Al2 Hf1 Mg1 O6 in R32 was studied in LDA, where its mh* (harmonic average over directions) equals 0.789 m_e. Hf2 O8 Ti1 Zr1 in P2 (+0.8% uniaxial deformation along [001]) was studied in PBEsol (remark: doubtful), where its mh* (harmonic average over directions) equals 2.876 m_e.